First-principles data

Task: estimate the r²SCAN+rVV10 result for polar orthorhombic (Pca21) ZrO2 with Sr on 3.12% of the cation sites and compensating vacancies on 1.56% of the O sites ((001) growth plane, -2% biaxial strain, disorder represented by a single quasi-random Zr31SrO63 supercell).
Answer: average Bader charge per Sr atom 1.59 e, average Bader charge per Zr atom 2.68 e and average Bader charge per O atom -1.34 e

Task: estimate the r²SCAN+rVV10 result for Sr-doped monoclinic HfO2 (P21/c) with Sr on 3.12% of cation sites and charge-compensating vacancies on 1.56% of O sites (ε_xx = ε_yy = +2% referred to the polar phase's (111) plane, this phase's own lowest-energy orientation, one SQS realization, Hf31SrO63).
Answer: average Bader charge per Sr atom 1.59 e, average Bader charge per Hf atom 2.72 e and average Bader charge per O atom -1.36 e

Q: What does r²SCAN+rVV10 give for tetragonal (P42/nmc) ZrO2 with Sr on 6.25% of the cation sites and compensating vacancies on 3.12% of the O sites (clamped to the polar phase's (001) plane at 0% biaxial strain, in its own lowest orientation, one quasi-random Zr30Sr2O62 cell) (remark: the tetragonal cell is distorted, and is tetragonal only on average)?
A: The average Bader charge per Sr atom is 1.60 e, the average Bader charge per Zr atom is 2.69 e and the average Bader charge per O atom is -1.35 e.

Q: What does r²SCAN+rVV10 give for polar orthorhombic (Pca21) HfO2 with Sr on 6.25% of the cation sites and compensating vacancies on 3.12% of the O sites ((111) growth plane, -2% biaxial strain, disorder represented by a single quasi-random Hf30Sr2O62 supercell)?
A: The average Bader charge per Sr atom is 1.59 e, the average Bader charge per Hf atom is 2.71 e and the average Bader charge per O atom is -1.36 e.